- Sc2Co3Al (R-3m), neutral B interstitial, 24-atom cell, from the pure elements: r2SCAN meta-GGA formation energy E_f 0.02 eV